Calculated properties

## Sr$_2$GaNbO$_6$ (space group No. 87)
r2SCAN with the gap of HSE06, with independent particles results
film's extinction coefficient k at 193 nm: 1.23
film's refractive index n at 193 nm: 2.16

## Ti$_2$GdNaO$_6$ (space group Cmc2$_1$)
r2SCAN meta-GGA results
energy of formation: -3.28 eV/atom

## Pb$_2$Mn$_2$Si$_2$O$_9$ (space group No. 29)
r2SCAN+U results
largest atomic moment: 3.33 μB
magnetisation: 0.00 T
lead of parallel spins over the best other order: -3 meV per magnetic atom

## La$_3$ThP$_4$ (space group No. 221), spin-orbit: if heavy
the Boltzmann equation for a metal (on r2SCAN's electron-phonon coupling, with PBEsol's spin-orbit correction) results
phonon-limited resistivity at 300 K: 25.25 μΩ cm
phonon-limited resistivity at 300 K along the best direction in r2SCAN, with any correction for spin-orbit coupling: 25.25 μΩ cm
ratio of the highest to the lowest resistivity by direction in r2SCAN, with any correction for spin-orbit coupling: 1.00
mean free path of electrons at 300 K in r2SCAN, with any correction for spin-orbit coupling: 12.5 nm
Drude lifetime of the electrons at 300 K in r2SCAN, with any correction for spin-orbit coupling: 18.2 fs
resistivity at 300 K of a square wire 8 nm wide in r2SCAN, with any correction for spin-orbit coupling: 46.7 μΩ cm

## Gd3BiTi4O14 (space group P21)
r2SCAN+U results
Young's modulus: 201 GPa

## Mg2HgSe3 (space group P3m1), bands: hse06, direction: fastest, kelvin: 300, field: 100, length: 50
ensemble Monte Carlo (on r2SCAN's valleys corrected by HSE06) results
maximum drift velocity of electrons: 1.86 10⁷ cm/s
field at which electrons reach 90% of their maximum velocity: 31 kV/cm
mean velocity of electrons over their first 50 nm at 100 kV/cm: 3.06 10⁷ cm/s
electron mobility along the field by Monte Carlo: 660 cm²/(V s)

## BaMgGe (space group P4/nmm), (001) surface
r2SCAN meta-GGA results
surface energy: 0.29 J/m2

## CaB$_3$O$_5$(OH) (space group No. 33)
r2SCAN meta-GGA results
density: 2.74 g/cm³
energy above competing phases: -1 meV/atom
cohesive energy: 6.26 eV/atom
observed: CaB3O5(OH) (fabianite, P21/c): density 2.77 g/cm³